DFT results

1. amorphous In-Ga-Zn oxide (In:Ga:Zn = 3:2:1), O atom (neighbours Ga at 1.85 Å (which has 4 O), Ga at 1.88 Å (4 O), Zn at 1.96 Å (5 O), In at 2.52 Å (6 O)), defect-free, quenched sample 3, 1 eV broadening, energy scale calibrated to ZnO's measured peak: r2SCAN with a full core hole (remark: not checked against measurements; a learned potential made the glass) O K-edge absorption cross section at the 1st of 3 peaks 1.10 Mb, cross section at the 2nd of 3 maxima in the O K-edge NEXAFS 1.00 Mb, σ_peak (O K-edge XAS, peak 3 of 3) 0.83 Mb
2. aqueous cleavage of the Si-O bond of SiF3-OAl(OH)3⁻ (a cluster model of a silicate of Al) by water, associative pathway in pure water, 3 extra explicit H2O: r2SCAN-D4/SMD//B3LYP-D4 (remark: this method missed its lab check; the change with temperature is unreliable; the metal has fewer neighbors than in many solids, so may react far more easily than its film; the metal may hold too few waters; forms with a further bridge, which can be much lower, were left out) lg(k/s⁻¹) per bond from Eyring theory in pure H2O at 80 °C 5.0, lg(k/s⁻¹) per bond from Eyring theory in pure H2O at 160 °C 4.5
3. Si0.5Ge0.5(100) fully covered by OH–Si–Ge–H dimers, with the adsorbates on alternating sides of the row, etch step (*Ge)2(*GeH)Si(OH) + H2O(g) → (*Ge)(*GeH)Si(OH)2 + *GeH (H2O breaking the Si-Ge back bond), reacting Si: initial d(Si-O) = 1.66 Å, d(Si-Ge) = 2.38, 2.39, 2.46 Å, 2.39 Å bond broken, 1.22 nm² supercell: r2SCAN+rVV10 (remark: one random arrangement of the alloy; so low a frequency is only rough) lower bound for the imaginary wavenumber at the transition state 137 1/cm
4. amorphous gallium zinc oxide with an atomic Ga:Zn ratio of 2:1, Zn atom (bonded to 4 O; 3.70 Å from the defect) at interstitial H (charge +1; as a hydroxyl; nearest metals Zn at 2.4 Å, Ga at 2.4 Å, Ga at 2.6 Å, Zn at 2.6 Å and Ga at 2.8 Å): HSE06 on r2SCAN geometries (remark: such values missed their lab check; a learned potential made the glass; includes a lasting rearrangement of the glass; the sign means little, as η is near 1) nuclear quadrupole coupling constant C_Q of ⁶⁷Zn 22.9 MHz
5. InGaZnO4 (IGZO) (space group P2/m, no. 10), vacancy-Sn pair (Vac_Zn–Sn_Ga), cation-ordered cell, M = 1 μB at charge 0, M = 0 μB at charge -1: DD-r2SCAN (remark: one charge is never the lowest (negative U); from an extrapolated curve; such barriers missed their lab check, and real ones can be far lower) hole capture barrier E_b (classical, CCD, initial charge state q = -1) 0.08 eV
6. amorphous indium gallium oxide with an atomic In:Ga ratio of 2:1, O atom (bonded to 2 In and 2 Ga; 3.83 Å from the defect) at an O vacancy holding one H (charge -1; as H on metal; the missing O was bonded to 1 In and 2 Ga; nearest metals In at 1.7 Å, Ga at 1.9 Å, Ga at 2.4 Å, In at 3.2 Å and Ga at 3.4 Å): DFT-r2SCAN (remark: not checked against measurements; a learned potential made the glass; it may ionize in a larger cell; metals trap two of the electrons, and in HSE06 such forms are almost never as stable as charge +1; without the cell's charged background, about 0.2 eV higher per unit of positive charge; with the core hole its sign may differ) initial-state oxygen 1s core-electron binding energy minus its mean value in the film without defects 0.06 eV, O 1s binding energy shift without final-state effects, relative to the same atom in the absence of the defect -0.03 eV
7. amorphous multicomponent oxide with In, Ga and Zn cations in a mole ratio of 1:1:2, 10 non-hydroxyl O atoms (those within 4 Å of the defect) at interstitial H (charge -1; as a hydroxyl; nearest metals Zn at 2.5 Å, Zn at 2.6 Å, Zn at 2.6 Å, Zn at 2.6 Å and In at 2.7 Å): DFT-r2SCAN (remark: not checked against measurements; a learned potential made the glass; it may ionize in a larger cell; metals trap two of the electrons, and in HSE06 such forms are almost never as stable as charge +1; includes a lasting rearrangement of the glass; without the cell's charged background, about 0.2 eV higher per unit of positive charge) average initial-state O 1s BE shift vs. the same atoms in the defect-free cell -0.05 eV
8. (1,3-cyclohexadiene)(methylcyclopentadienyl)iridium adsorbed on bare Ir(111), adsorbed as the whole molecule, 0.98 per square nanometre: r2SCAN+rVV10 (remark: partly dissociated, with a bond stretched by over 18%) deformation energy of the adsorbate 6.30 eV, interaction energy of adsorbate and substrate frozen in their adsorbed geometries -10.43 eV
9. O-covered Mo(110) (0.50 ML, threefold sites, 2×1), C atom (in C4H9O; bonded to O and 3 C) of reacted Hf(OtBu)4 (split into C12H27HfO3 (on O) and C4H9O (on Mo)), adsorbed at a surface density of 0.55 × 10¹⁴ per cm²: r2SCAN+rVV10 (remark: other products may be lower) bonded C–O distance 1.48 Å, smallest bonded C–C distance 1.51 Å, max. C-C bond distance 1.52 Å, height relative to the topmost heavy atom of the surface before adsorption 2.0 Å
10. interfacial Sn in the Ru(0001)/two-layer graphene coincidence supercell, substituting for Ru 1.2 Å from the interface plane, one solute atom per 0.82 nm², matched at 13:16 surface cells, rotated by 13.9°, graphene strained by -1% and -1%: r2SCAN+rVV10 (remark: not checked against measurements; an idealized interface, with no sites tried inside the graphene) E_seg vs. substitutional solute in bulk Ru (E_seg < 0: segregation favored) -1.40 eV
11. the aqueous cleavage of the Ge-N bond of GeF3-NH2 (a cluster model of the oxidised surface of a nitride of Ge) by HF, 3 further explicit waters, etchant at 1 mol/L, an alternative to the lowest path found, associative path: PBE0-D3(BJ)/SMD//B3LYP-D4 (remark: this method missed its lab check) overall free-energy barrier ΔG‡ (25 °C, largest climb from the reactants or any earlier minimum) 90.4 kJ/mol
12. bare monoclinic ZrO2(-111), surface Zr atom (bonded to 6 O, and to P of the adsorbate; 1.1 Å below the adsorbate-free surface's top heavy atom) beside intact adsorbed PH3, coverage 0.75 per nm²: PBEsol ΔSCF on r2SCAN+rVV10 geometries (remark: its lab check passed, but had no case like this; less sure for a transition metal in a compound) ΔBE(Zr 3d5/2) vs. the substrate peak 0.10 eV
13. reactant complex of the gas-phase ligand exchange Cu(P(CH3)3)(acac) + AlCl3 → Cu(P(CH3)3)Cl + Al(acac)Cl2, singlet; acac: acetylacetonate: ωB97X-D3(BJ) length of the Cu–O bond that is cleaved in the reaction 2.00 Å, bond order (Mayer) of the Cu–O bond broken on going from reactants to products 0.53, length of the Al–Cl bond that is cleaved in the reaction 2.16 Å, bond order (Mayer) of the Al–Cl bond broken on going from reactants to products 0.94, distance between the Cu and Cl atoms that become bonded in the reaction 2.58 Å, Mayer bond order (MBO) of the Cu–Cl bond created during the reaction 0.23
14. Al vacancy near the interface of SiO2 deposited on the polar faces of Al0.25Ga0.75N, 5.8 Å from interface 1 toward the Al0.25Ga0.75N bulk, metal-polar (0001) Al0.25Ga0.75N/SiO2 boundary, bonds to 4 N: HISS (remark: one site in one model; the defect moves or rebonds away from this site; not converged with the cell's size; an unsure charge correction; the same calculation in HSE06 missed its lab check) Fermi level position above the Al0.25Ga0.75N VBM where the stable charge state changes between +4 and +3 0.72 eV, Fermi level position above the Al0.25Ga0.75N VBM where the stable charge state changes between +3 and 0 1.46 eV
15. amorphous gallium zinc oxide with an atomic Ga:Zn ratio of 1:2, O atom (bonded to 1 Ga and 3 Zn; 3.97 Å from the defect) at an O vacancy holding one H (charge +1; as H on metal; the missing O was bonded to 1 Ga and 3 Zn; nearest metals Ga at 1.7 Å, Zn at 2.2 Å, Zn at 2.3 Å, Zn at 2.6 Å and Zn at 3.4 Å): DFT-r2SCAN (remark: not checked against measurements; a learned potential made the glass; without the cell's charged background, about 0.2 eV higher per unit of positive charge; with the core hole its sign may differ) initial-state oxygen 1s core-electron binding energy minus its mean value in the film without defects 0.07 eV, O 1s binding energy shift without final-state effects, relative to the same atom in the absence of the defect 0.10 eV
16. bare RuAl(110), ordered monolayer of the sulfonic acid C12H26O3S (R-SO3H → RSO3* + ½ H2, R = dodecyl), 3.19 molecules per nm², 2 per cell: rev-vdW-DF2 (remark: this kind of calculation missed its lab check; r2SCAN+rVV10's magnetism here may be an artefact; such tilts were far too large) avg. tail tilt vs. surface normal 54.5 deg